DFT results

Within r2SCAN+rVV10, a perovskite BaZrO3 supercell of 8 formula units with 1 Zr replaced by Y and another 1 by Ta (energetically most favorable arrangement found, stress-free cell (P4/m)) (remark: not checked against measurements) is found to have a mean bond distance around Ba of 2.943 Å, a shortest bond distance involving barium of 2.764 Å, a CN_eff(Ba) of 11.4, a largest Ba displacement magnitude u_max from ideal positions of 0.02 Å, a mean bond distance around Zr of 2.102 Å and a shortest bond distance involving zirconium of 2.040 Å.